Computed values

the transition state for the gas-phase protolysis reaction BCl3 + CH3SH → BCl2SCH3 + HCl (singlet path) was studied in ωB97X-D3(BJ), where its r_H–Cl (forming bond) equals 1.53 Å and its MBO(H···Cl) for the bond being formed equals 0.49.
Within ωB97X-D3(BJ), the transition state for the gas-phase protolysis reaction Pt(CH3O)Cl(CO)2 + CH3OH → Pt(CH3O)2(CO)2 + HCl (singlet path, step 1 of 2) is found to have a H-Cl internuclear distance for the bond formed in going from reactants to products of 1.88 Å and a bond order (Mayer) of the H–Cl bond formed on going from reactants to products of 0.27.
the transition state of the gas-phase protolysis RuCl2(CO)3 + N2H4 → Ru(NH2NH)Cl(CO)3 + HCl (singlet path, step 1 of 2) was studied in ωB97X-D3(BJ), where its H-Cl internuclear distance for the bond formed in going from reactants to products equals 2.37 Å and its bond order (Mayer) of the H–Cl bond formed on going from reactants to products equals 0.09.
Within ωB97X-D3(BJ), the reactant complex of the gas-phase protolysis RuCl4 + CH3CH(CH3)OH → Ru(CH3CH(CH3)O)Cl3 + HCl (singlet) is found to have a H-Cl internuclear distance for the bond formed in going from reactants to products of 2.62 Å and a bond order (Mayer) of the H–Cl bond formed on going from reactants to products of 0.00.
Within ωB97X-D3(BJ), the reactant complex of the gas-phase protolysis MoO(NH2)Cl3 + NH3 → MoO(NH2)2Cl2 + HCl (singlet) is found to have a H-Cl internuclear distance for the bond formed in going from reactants to products of 2.63 Å and a bond order (Mayer) of the H–Cl bond formed on going from reactants to products of 0.04.
the transition state of the gas-phase protolysis WO2Cl2 + CH3CH2OH → WO2(CH3CH2O)Cl + HCl (singlet path) was studied in ωB97X-D3(BJ), where its r_H–Cl (forming bond) equals 1.45 Å and its MBO(H···Cl) for the bond being formed equals 0.65.
the transition state for the gas-phase protolysis reaction SiCl2(OCH3)2 + CH3OH → SiCl(OCH3)3 + HCl (singlet path) was studied in ωB97X-D3(BJ), where its r_H–Cl (forming bond) equals 1.93 Å and its MBO(H···Cl) for the bond being formed equals 0.20.
the Al(NH2)Cl2···NH3 precursor complex on the gas-phase protolysis pathway to Al(NH2)2Cl + HCl (singlet) was studied in ωB97X-D3(BJ), where its H-Cl internuclear distance for the bond formed in going from reactants to products equals 3.22 Å and its bond order (Mayer) of the H–Cl bond formed on going from reactants to products equals 0.00.